DFT results

Calculations on HOF [#19] with r2SCAN+D3(BJ) yield a lowest optical-branch frequency at the BZ center (negative for an imaginary mode) of 81.14 1/cm.

Calculations on InAl3Sb4 [#156] (biaxially strained by +1% in the (11-20) plane) with hybrid DFT (HSE06) (remark: without LO-TO splitting) yield a highest-frequency Γ mode without LO–TO splitting of 322 1/cm.

Calculations on Sr3V2O8 (strontium orthovanadate) [#166] (-3.6% (0001) biaxial strain, out-of-plane dimension fixed) with DFT (r2SCAN) yield a strain energy Es of 22.92 meV per atom and a mean in-plane stress σ∥ (positive = tensile) of -7.926 GPa.

With hybrid DFT (HSE06), we obtain for BaLaAu2Zn2 [#164] a heat of formation of -0.62 eV/atom.

Calculations on GeC2N4 [Pn-3m] with DFT-PBEsol yield a cell volume per atom of 23.2 Å³ per atom.

With hybrid DFT (HSE06), we obtain for Ga2SbB2P5 [#8] (cell parameters taken from Ga2AlB2P5) a computed energy band gap of 0.00 eV.

With DFT-PBEsol, we obtain for Ir6Zn3Zr2Al [Immm] a cell volume per atom of 14.7 Å³ per atom.

Calculations on VCrSe4 [P2/m] with BEEF-vdW yield a net spin moment of 0.53 μB per atom.